Computed values

We ran r2SCAN+rVV10 on HfSn2GeO8 in Cmmm and found that its harmonic average of the effective mass of holes over crystal directions is 1.677 m0. When MgLuScIn in F-43m (on the lattice of MgLaScIn) is calculated with PBEsol, the EPC constant λ is 0.228 and the mean free path of electrons at 300 K is 6.453 nm. When AlCrSe3 in Cmc2_1 is calculated with rVV10, the incompressibility is 40 GPa. When Ir3Fe in P4/mmm is calculated with LDA, the V/N is 13.1 Å^3/atom.